DFT results

## Cu5Hg (P3m1, #156)
PBE results
heat of formation: 0.20 eV/atom

## ordered PdGe0.5Si0.5 (Pmn21, #31)
PET-OMAD-S (machine-learned potential) results
volume per atom: 15.2 Å³/atom